a Si dangling bond (backed by two C and one N) with Sb in place of the Si near the interface of nitrided SiO2 on 4H-SiC(11-20), 0.7 Å into the 4H-SiC from interface 1 by HISS (remark: one site in one model; shallow levels aren't counted) => thermodynamically stable charge state over the entire 4H-SiC band gap 0.00 e